[PBEsol] Cd2STe/GaSb heterostructure with a cation-first interface and +0% strain in GaSb: absolute value of the barrier strain = 0.731 %